Calculated properties

Crystal, Space group, System, Functional, Remark, Result
Si-Ge bond oxidation in an aqueous medium with H₂O₂ as the oxidizing agent (SiGe represented by a Si(OH)F₂-GeH₃ cluster), -, "3 further explicit waters, etchant at 1 mol/L, multistep oxidation", PBE0-D3(BJ)/SMD//B3LYP-D4, "this method missed its lab check; in ωB97M-V/SMD it lies below a neighboring minimum, so is no barrier from that side", "Gibbs energy of the first transition state relative to the separated reactants (Si-O forms and H transfer, 25 °C) 40.1 kJ/mol"
monoclinic ZrO₂, "P2₁/c, no. 14", "germanium–scandium complex (GeZr–ScZr), charge 0, spin 1/2, about C1 symmetry, nucleus: Sc with 6 O at 2.05 to 2.28 Å, part of the defect, 2.85 Å from the atom with the most spin", r2SCAN on HSE06 geometries, "not checked against measurements; a lower, rearranged state exists", quadrupole coupling eQVzz/h of ⁴⁵Sc -31.4 MHz
O vacancy in the interfacial region of orthorhombic HfO₂(100) on amorphous SiO₂, -, "4.4 Å into the amorphous SiO2 from interface 1, at a site bonded to 2 Si", r²SCAN, one site in one model; a metastable level in HSE06; not converged with the cell's size; the same calculation in HSE06 missed its lab check, transition level above valence band of orthorhombic HfO2 (+2/+1) 3.42 eV
OH⁻-induced rupture of the Si–Si bond in the model SiGe cluster Si(OH)₃-Si(SiH₃)₂GeH₃ in water, -, "3 further explicit waters, etchant at 1 mol/L, associative path", LC-ωPBE-D3(BJ)/SMD//B3LYP-D4, "this method missed its lab check; in ωB97M-V/SMD it lies below a neighboring minimum, so is no barrier from that side", "Gibbs energy of the second transition state relative to the separated reactants (Si-Si breaks, 25 °C) 24.9 kJ/mol"
O_i near the a-Al₂O₃/a-InGaZnO₄ interface, -, "1.5 Å into the amorphous InGaZnO4 from interface 2, bonded to 1 Al + 1 O at charge 0, bonded to 1 Al + 2 In at charge -2", HISS, one site in one model; includes a wider rearrangement of the stack; not converged with the cell's size; the same calculation in HSE06 missed its lab check, transition level above valence band of amorphous InGaZnO4 (0/-2) 1.91 eV
reaction of CoCl₂ with SiHCl₃ to form Co(SiCl₃)Cl and HCl in the gas phase, -, -, CCSD(T)//ωB97X-D3(BJ), "not checked against measurements; the saddle lies below the separated products; its basis overbinds saddles with such heavy atoms, so the barrier is probably too low", "activation enthalpy at 298 K (from separated reactants, quartet path) 131.4 kJ/mol"
wurtzite AlN, P63mc, "Ga on Al's site next to a vacancy of Al, charge 0, spin 3/2, about Cs symmetry, nucleus: N with 2 Al at 1.86 Å and 1 Ga at 1.92 Å, 3.44 Å from the atom with the most spin", HSE06, -, isotropic ¹⁴N hyperfine coupling a 11.8 MHz; axial ¹⁴N hyperfine coupling b (A∥ = a + 2b) 10.7 MHz; quadrupole coupling eQVzz/h of ¹⁴N 4.20 MHz; field-gradient asymmetry η 0.35; net spin on the atom (in its Voronoi cell) 0.697 electrons; net s spin on the atom (in its PAW sphere) 0.021 electrons
beta-Si₃N₄, "P6₃/m, no. 176", "aluminum–silicon complex (AlSi–SiN), on the N site with 3 Si neighbours at a mean 1.73 Å, net spin 1 μB at charge +1 and 0 μB at charge 0", HSE06 + one-dimensional multiphonon theory, "one charge is never the lowest (negative U); the pair isn't bound at some charges; such values missed their lab check badly, and real capture can be far faster", direct multiphonon capture cross-section at 300 K (hole capture at charge 0) 1.2e-18 cm²; direct multiphonon capture cross-section at 150 K (hole capture at charge 0) 1.2e-18 cm²; direct multiphonon capture cross-section at 450 K (hole capture at charge 0) 1.5e-18 cm²; direct multiphonon capture coefficient at 300 K (hole capture at charge 0) 1.4e-11 cm³/s; activation energy of the capture cross-section near 300 K (hole capture at charge 0) 0.01 eV
gaseous Mg(SH)2, -, name: bis(sulfanyl)magnesium, G0W0@ωB97X-D3(BJ)//ωB97X-D3(BJ), not checked against measurements, "binding energy of occupied level 2 (counted from the highest, with levels of like energy grouped) 10.4 eV; binding energy of occupied level 3 (counted from the highest, with levels of like energy grouped) 11.3 eV; binding energy of occupied level 4 (counted from the highest, with levels of like energy grouped) 13.8 eV; binding energy of occupied level 5 (counted from the highest, with levels of like energy grouped) 21.8 eV"
"CH₂C* → CH₂* + C* on an Si-terminated (210) surface of HfSi, with the axis convention b < c < a", -, -, harmonic transition-state theory on RPBE//rev-vdW-DF2, the surface itself rearranges, "log10 of the backward rate constant in s⁻¹ (300 °C, per site at unit coverages) 1.2"
a-In–Ga–Zn–O with cation ratio In:Ga:Zn = 2:1:2, -, "Zn atom (bonded to 4 O; 2.68 Å from the defect) at an O vacancy holding one H (charge +1; as H on metal; the missing O was bonded to 1 In, 1 Ga and 1 Zn; nearest metals Ga at 1.9 Å, Zn at 2.2 Å, Zn at 2.7 Å, In at 3.0 Å and Ga at 3.7 Å)", r²SCAN, "not checked against measurements; a learned potential made the glass; without the cell's charged background, about 0.2 eV higher per unit of positive charge; with the core hole its sign may differ", initial-state Zn 1s binding-energy shift (relative to its element's mean in the defect-free film) 0.55 eV; initial-state Zn 1s binding-energy shift (relative to the same atom without the defect) -0.18 eV
wurtzite ZnO, -, "tin–vacancy complex (SnZn–VZn), in its lowest form at each charge", HSEsol, not checked against measurements, "lowest principal value of the elastic dipole (positive if it expands the crystal) (charge +2, Fermi level at the valence band top) -0.1 eV; middle principal value of the elastic dipole (positive if it expands the crystal) (charge +2, Fermi level at the valence band top) 13.4 eV; highest principal value of the elastic dipole (positive if it expands the crystal) (charge +2, Fermi level at the valence band top) 13.6 eV"
Ir(MeCp)(cod) adsorbed on Ir(211) precovered with 1.1 (MeCp) per nm², -, "1.82 nm² cell, cod: 1,5-cyclooctadiene", rev-vdW-DF2, "an adsorbate's ring lies on the surface, and has nearly left its metal", net Bader charge on the adsorbate -0.11 e; work function change on adsorption -0.58 eV; highest harmonic wavenumber of the adsorbate 3097 cm-1
H2 adsorbed on Ru(10-15) precovered with 2.4 Me-amd per nm², -, "1.69 nm² cell, Me-amd: N,N'-dimethylacetamidinate", optB88-vdW//rev-vdW-DF2, the same calculation in rev-vdW-DF2 missed its lab check on clean surfaces; an adsorbed state may be short-lived; it may split as it lands, adsorption energy (negative if bound) -0.36 eV
zincblende GaAs, -, "nitrogen in an interstitial position (Nᵢ), net spin 0 μB at charge +1 and 1 μB at charge 0, in a metastable form at charge +1", HSE06, -, mass-weighted displacement ΔQ between the charge states (+1/0) 1.24 amu^½ Å; largest displacement of an atom between the charge states (+1/0) 0.04 Å
aqueous reaction in which the ClO⁻ anion oxidizes the silicon–germanium bond of the SiGe model cluster SiH(GeH₃)₂-GeH₃, -, "3 further explicit waters, etchant at 1 mol/L, multistep oxidation", r2SCAN-D4/SMD//B3LYP-D4, this method missed its lab check, "Gibbs energy of the reactant complex relative to the separated reactants (25 °C) 28.1 kJ/mol; Gibbs energy of the first transition state relative to the separated reactants (Si-O forms, 25 °C) 45.5 kJ/mol; Gibbs energy of the intermediate relative to the separated reactants (adduct, 25 °C) 38.7 kJ/mol; Gibbs energy of the second transition state relative to the separated reactants (Ge-O forms, Si-Ge breaks and O-Cl breaks, 25 °C) 34.0 kJ/mol; Gibbs energy of the product complex relative to the separated reactants (25 °C) -354.4 kJ/mol"